Computed values

We ran r²SCAN on α-CaSiN2 and found that its single-axis rms displacement u_rms (Ca, 298 K) is 0.095 Å, its single-axis rms displacement u_rms (Si, 298 K) is 0.057 Å and its single-axis rms displacement u_rms (N, 298 K) is 0.082 Å. When monoclinic VSiO3 in C2/c is calculated with r2SCAN+U, the single-axis rms displacement u_rms (V, 298 K) is 0.063 Å, the single-axis rms displacement u_rms (Si, 298 K) is 0.058 Å and the single-axis rms displacement u_rms (O, 298 K) is 0.072 Å. We ran r²SCAN on tetragonal Be2GeSiN4 in I-4 and found that its single-axis rms displacement u_rms (Be, 298 K) is 0.066 Å, its single-axis rms displacement u_rms (Ge, 298 K) is 0.048 Å, its single-axis rms displacement u_rms (Si, 298 K) is 0.049 Å and its single-axis rms displacement u_rms (N, 298 K) is 0.055 Å. We ran r2SCAN+rVV10 on spinel Y2CdS4 in Fd-3m and found that its single-axis rms displacement u_rms (Y, 298 K) is 0.099 Å, its single-axis rms displacement u_rms (Cd, 298 K) is 0.109 Å and its single-axis rms displacement u_rms (S, 298 K) is 0.100 Å. We ran r2SCAN+rVV10 on rhombohedral KErS2 (potassium erbium sulfide) in R-3m and found that its single-axis rms displacement u_rms (K, 298 K) is 0.116 Å, its single-axis rms displacement u_rms (Er, 298 K) is 0.083 Å and its single-axis rms displacement u_rms (S, 298 K) is 0.088 Å. When orthorhombic MgCd3O4 (magnesium cadmium oxide) in Pmmm is calculated with r²SCAN, the single-axis rms displacement u_rms (Mg, 298 K) is 0.098 Å, the single-axis rms displacement u_rms (Cd, 298 K) is 0.074 Å and the single-axis rms displacement u_rms (O, 298 K) is 0.092 Å. We ran r²SCAN on trigonal BaInAlF6 (barium indium aluminum fluoride) in P3m1 and found that its single-axis rms displacement u_rms (Ba, 298 K) is 0.117 Å, its single-axis rms displacement u_rms (In, 298 K) is 0.136 Å, its single-axis rms displacement u_rms (Al, 298 K) is 0.098 Å and its single-axis rms displacement u_rms (F, 298 K) is 0.135 Å. We ran r²SCAN on monoclinic Na2TeO3 in P21/c and found that its single-axis rms displacement u_rms (Na, 298 K) is 0.124 Å, its single-axis rms displacement u_rms (Te, 298 K) is 0.089 Å and its single-axis rms displacement u_rms (O, 298 K) is 0.111 Å. When Ag2MnSnS4 in I-42m is calculated with r²SCAN, the single-axis rms displacement u_rms (Ag, 298 K) is 0.194 Å, the single-axis rms displacement u_rms (Mn, 298 K) is 0.132 Å, the single-axis rms displacement u_rms (Sn, 298 K) is 0.113 Å and the single-axis rms displacement u_rms (S, 298 K) is 0.132 Å. When triclinic KEuMo2O8 (potassium europium molybdenum oxide) in P-1 is calculated with r²SCAN, the single-axis rms displacement u_rms (K, 298 K) is 0.123 Å, the single-axis rms displacement u_rms (Eu, 298 K) is 0.083 Å, the single-axis rms displacement u_rms (Mo, 298 K) is 0.088 Å and the single-axis rms displacement u_rms (O, 298 K) is 0.112 Å. When monoclinic Ba3ZnIrO6 (barium zinc iridium oxide) in C2/c is calculated with r²SCAN, the single-axis rms displacement u_rms (Ba, 298 K) is 0.089 Å, the single-axis rms displacement u_rms (Zn, 298 K) is 0.118 Å, the single-axis rms displacement u_rms (Ir, 298 K) is 0.068 Å and the single-axis rms displacement u_rms (O, 298 K) is 0.101 Å. When L12 FeNi3 in Pm-3m is calculated with r²SCAN, the single-axis rms displacement u_rms (Fe, 298 K) is 0.062 Å and the single-axis rms displacement u_rms (Ni, 298 K) is 0.062 Å. We ran r2SCAN+rVV10 on rhombohedral Y3In3ZrTe8 (yttrium indium zirconium telluride) in R-3m and found that its single-axis rms displacement u_rms (Y, 298 K) is 0.105 Å, its single-axis rms displacement u_rms (In, 298 K) is 0.148 Å, its single-axis rms displacement u_rms (Zr, 298 K) is 0.107 Å and its single-axis rms displacement u_rms (Te, 298 K) is 0.106 Å. We ran r²SCAN on orthorhombic Cu2SiSe2S in Cmc21 and found that its single-axis rms displacement u_rms (Cu, 298 K) is 0.124 Å, its single-axis rms displacement u_rms (Si, 298 K) is 0.087 Å, its single-axis rms displacement u_rms (Se, 298 K) is 0.094 Å and its single-axis rms displacement u_rms (S, 298 K) is 0.090 Å. We ran r2SCAN+rVV10 on monoclinic ZrTiS4 (zirconium titanium sulfide) in P2/m and found that its single-axis rms displacement u_rms (Zr, 298 K) is 0.104 Å, its single-axis rms displacement u_rms (Ti, 298 K) is 0.124 Å and its single-axis rms displacement u_rms (S, 298 K) is 0.089 Å. When tetragonal Bi2NiO6 (bismuth nickel oxide) in P42/mnm is calculated with r2SCAN+U, the single-axis rms displacement u_rms (Bi, 298 K) is 0.061 Å, the single-axis rms displacement u_rms (Ni, 298 K) is 0.068 Å and the single-axis rms displacement u_rms (O, 298 K) is 0.090 Å.